When a sheet of CoCl2 (cobaltous chloride) (biaxially strained in plane by +3.6%) is calculated with LDA (VWN)+U, the computed band-gap energy is 2.55 eV. We ran MACE-MPA-0 (machine-learned potential) on Mn6GaSn intermetallic [#187] ([0001] axis strained uniaxially by +0.8%) and found that its average volume per atom is 13.4 Å3/atom.